- Al<sub>7</sub>In<sub>6</sub> in R-3m: PET-MAD-S 1.6 (machine-learned potential) bulk modulus 57 GPa
- body-centered tetragonal Pa: r2SCAN meta-GGA density of states within about 0.4 eV of the Fermi level 2.046 states/eV per atom
- TlMnVBr6 in P312: r2SCAN meta-GGA lattice constant a 6.773 Å, lattice constant c 7.248 Å
- Zn<sub>3</sub>MgO<sub>4</sub> in Cmcm: DFT (PBEsol) volume 12 Å³/atom